Calculated properties

According to DD-PBE0 on HSE06 geometries, Os_i in silicon-I (charge +1, spin 1/2, about D2d symmetry, nucleus: Os with 10 Si at 2.45 to 2.75 Å, part of the defect and with the most spin) (remark: sensitive to the k-mesh) has a net spin within the atom's Voronoi cell of 0.370 electrons.